Computed values

zincblende gallium arsenide in F-43m, #216, +2.25% shear deformation between [110] and [001] / r²SCAN / calculated smallest direct gap: 0.842 eV [lab value: unstrained GaAs (sphalerite, F-43m): band gap = 1.42 eV (298 K)]